Computed values

Q: What does r²SCAN+SOC give for a neutral Rh-on-Al antisite (next to 5 Al, 4 Rh, 4 Ru and 1 Ta) in TaRu2RhAl2 (space group P4mm) (48-atom cell)?
A: The DOS near E$_{F}$ (about ±0.4 eV) is 0.541 states/eV per atom.

Task: estimate the MS-PBEl result for Cd substituting for Mg (10-fold site) in BaMg8Al4 (space group I4/mmm) (1 in 32).
Answer: DOS near E$_{F}$ (about ±0.4 eV) 0.375 states/eV per atom

Q: What does r²SCAN+SOC give for Zn substituting for As in Zr5Pb3As (space group P63/mcm) (1 in 4)?
A: The DOS near E$_{F}$ (about ±0.4 eV) is 0.542 states/eV per atom.

Q: What does WC give for Ca substituting for La in La2NiAl4Ge2 (space group I4/mmm) (1 in 8)?
A: The DOS near E$_{F}$ (about ±0.4 eV) is 0.439 states/eV per atom.

Q: What does v2-sregTM give for Al-site Ru (Ru$_{\mathrm{Al}}$) in D03 triiron aluminide (1 in 8)?
A: The DOS near E$_{F}$ (about ±0.4 eV) is 0.932 states/eV per atom, the spin polarization near the Fermi level is -27.58 %, the total magnetic moment per cell is 50.42 μB and the maximum atom-resolved spin moment is 2.337 μB.

Task: estimate the HISS result for BaPd$_{4}$BiP$_{2}$ (space group P4/mmm).
Answer: DOS near E$_{F}$ (about ±0.4 eV) 0.436 states/eV per atom

Q: What does HISS give for Zr$_{3}$TiN$_{4}$ (space group P$\bar{1}$)?
A: The DOS near E$_{F}$ (about ±0.4 eV) is 0.315 states/eV per atom.

Q: What does HISS give for C-site Si (Si$_{\mathrm{C}}$) (site 1 of 2) in Nb$_{4}$AlC$_{3}$ (space group P6$_{3}$/mmc) (16.7% Si)?
A: The DOS near E$_{F}$ (about ±0.4 eV) is 0.384 states/eV per atom.

Task: estimate the TM result for AuInSn (space group Cm).
Answer: DOS near E$_{F}$ (about ±0.4 eV) 0.373 states/eV per atom

Q: What does rVV10 give for Se-site P (P$_{\mathrm{Se}}$) in TaPtSe$_{2}$Te$_{2}$ (space group P$\bar{3}$m1) (1 in 8)?
A: The DOS near E$_{F}$ (about ±0.4 eV) is 0.427 states/eV per atom.

Q: What does DFT-PBEsol give for Pt-site Ir (Ir$_{\mathrm{Pt}}$) (6-fold site) in Y$_{6}$Pt$_{13}$Ga$_{4}$ (space group Im$\bar{3}$m) (1 in 26)?
A: The DOS near E$_{F}$ (about ±0.4 eV) is 0.343 states/eV per atom.

Q: What does DFT-PBEsol give for Ca-site Pb (Pb$_{\mathrm{Ca}}$) (13-fold site) in Ca$_{4}$In$_{2}$O (space group I4$_{1}$/amd) (1 in 16)?
A: The DOS near E$_{F}$ (about ±0.4 eV) is 0.374 states/eV per atom.

Task: estimate the GAM result for a neutral Ba vacancy (V$_{\mathrm{Ba}}$) (site 1 of 2) in Ba$_{3}$Sc$_{2}$HfO$_{9}$ (space group P$\bar{3}$m1) (30-atom cell).
Answer: DOS near E$_{F}$ (about ±0.4 eV) 0.994 states/eV per atom

Task: estimate the hybrid DFT (HSE06) result for Zn substituting for Ga in PdNiGa (space group P4/nmm) (1 in 8).
Answer: DOS near E$_{F}$ (about ±0.4 eV) 0.384 states/eV per atom

Task: estimate the DFT (r2SCAN) result for a neutral Ir vacancy (V$_{\mathrm{Ir}}$) in Mg$_{3}$Y$_{4}$Ir (space group P4/mmm) (32-atom cell).
Answer: DOS near E$_{F}$ (about ±0.4 eV) 0.837 states/eV per atom

Q: What does r²SCAN+SOC give for CaPt$_{2}$In$_{7}$ (space group I4/mmm)?
A: The DOS near E$_{F}$ (about ±0.4 eV) is 0.339 states/eV per atom.

Task: estimate the DFT (r2SCAN) result for Ag substituting for Pt in orthorhombic PtSi (space group Pnma) (1 in 16).
Answer: DOS near E$_{F}$ (about ±0.4 eV) 0.248 states/eV per atom

Task: estimate the hybrid DFT (HSE06) result for TaNb$_{3}$As$_{4}$Se$_{4}$ (space group C2).
Answer: DOS near E$_{F}$ (about ±0.4 eV) 0.365 states/eV per atom

Task: estimate the r²SCAN+rVV10+SOC result for a neutral Ir vacancy in MgIrZn2O6 (space group R3) (40-atom cell).
Answer: DOS near E$_{F}$ (about ±0.4 eV) 0.488 states/eV per atom

Q: What does LAK give for WMo$_{2}$Al (space group P4$_{2}$/mmc)?
A: The DOS near E$_{F}$ (about ±0.4 eV) is 0.401 states/eV per atom.

Q: What does hybrid DFT (HSE06) give for BaSi$_{6}$ (space group Cmcm)?
A: The DOS near E$_{F}$ (about ±0.4 eV) is 0.236 states/eV per atom.

Q: What does r²SCAN+SOC give for a neutral Pd vacancy (V$_{\mathrm{Pd}}$) in CsPdTe (space group C2/m) (36-atom cell)?
A: The DOS near E$_{F}$ (about ±0.4 eV) is 0.419 states/eV per atom.

Task: estimate the hybrid DFT (HSE06) result for Fe-site Si (Si$_{\mathrm{Fe}}$) in L12 Fe$_{3}$Ga (space group Pm$\bar{3}$m) (1 in 24) (remark: doubtful: the cells may differ in a second way, such as a distortion that only some of them made, so their differences needn't come from the stated change).
Answer: DOS near E$_{F}$ (about ±0.4 eV) 0.352 states/eV per atom, spin polarization near the Fermi level -34.70 %, total magnetic moment per cell 65.64 μB and maximum atom-resolved spin moment 3.156 μB

Q: What does DFT (r2SCAN) give for Cu$_{3}$SiTe$_{4}$ (space group I$\bar{4}$2m)?
A: The DOS near E$_{F}$ (about ±0.4 eV) is 0.440 states/eV per atom.

Q: What does OFR2 give for Bi5S8 (space group F-43m) (remark: doubtful: the cell's symmetry or starting geometry may have kept it from a lower structure)?
A: The DOS near E$_{F}$ (about ±0.4 eV) is 0.335 states/eV per atom.

Q: What does r²SCAN+SOC give for Mg$_{7}$Y$_{3}$Ru (space group P6$_{3}$/mmc)?
A: The DOS near E$_{F}$ (about ±0.4 eV) is 0.600 states/eV per atom.

Task: estimate the DFT-PBEsol result for Pb substituting for In in InAlSb2 (space group Cm) (1 in 9).
Answer: DOS near E$_{F}$ (about ±0.4 eV) 0.410 states/eV per atom

Task: estimate the DFT (r2SCAN) result for Pd-site Sn (Sn$_{\mathrm{Pd}}$) in CsCl-type MnPd (1 in 16) (remark: not the ground state).
Answer: DOS near E$_{F}$ (about ±0.4 eV) 0.415 states/eV per atom, spin polarization near the Fermi level -27.74 %, total magnetic moment per cell 72.4 μB and maximum atom-resolved spin moment 4.266 μB

Q: What does DFT-PBEsol give for Co substituting for Ni in Fe3NiN (space group Pm-3m) (1 in 8)?
A: The DOS near E$_{F}$ (about ±0.4 eV) is 1.115 states/eV per atom, the spin polarization near the Fermi level is -39.93 %, the total magnetic moment per cell is 58.57 μB and the maximum atom-resolved spin moment is 2.050 μB.

Task: estimate the DFT (LDA) result for Pd$_{2}$Si (palladium silicide) (space group P31m).
Answer: DOS near E$_{F}$ (about ±0.4 eV) 0.229 states/eV per atom

Q: What does HSEsol give for Si-site As (As$_{\mathrm{Si}}$) in Co$_{3}$Al$_{3}$Si (space group R$\bar{3}$m) (1 in 4)?
A: The DOS near E$_{F}$ (about ±0.4 eV) is 0.251 states/eV per atom, the spin polarization near the Fermi level is 20.07 % and the maximum atom-resolved spin moment is 0.781 μB.

Q: What does TM give for W substituting for Nb in NbRh (space group P4/mmm) (25% W)?
A: The DOS near E$_{F}$ (about ±0.4 eV) is 0.798 states/eV per atom.